DFT results

- Co2AlSi2 (P-3m1), As substituting for Co, 5.56% As: optB88-vdW density of states within about 0.4 eV of the Fermi energy 0.258 states/eV per atom
- tetragonal ordered Mg0.25Cd0.125Hg0.625S (I-42m): r²SCAN enthalpy of formation -0.63 eV/atom
- orthorhombic La2Cu2O5 (Pbam): LDA density of states within about 0.4 eV of the Fermi energy 0.248 states/eV per atom
- Ag7AuAlGeSb (Cm): r2SCAN+rVV10 (remark: doubtful: it includes the strain energy of another functional's geometry) enthalpy of formation 0.04 eV/atom
- orthorhombic NaLaHf2O6 (Imm2), antimony at the hafnium position, 1 in 8: r2SCAN+D3(BJ)-ATM (remark: doubtful: the moment doesn't fit the electron count, so bands are partly filled on this k-mesh) total magnetic moment per cell 0.778 Bohr magnetons, largest on-site spin moment 0.165 Bohr magnetons
- orthorhombic lanthanum tantalate, iridium at the tantalum position, 1 in 4: PBEsol total magnetic moment per cell 2 Bohr magnetons
- rhombohedral KLaSSe(11-20) slab (R3m), 10.8 Å film: r²SCAN surface formation energy 0.69 J/m2
- tetragonal CaY2As2(100) slab (P4/mbm), 3.9 Å film: sX-LDA calculated bandgap 0.00 eV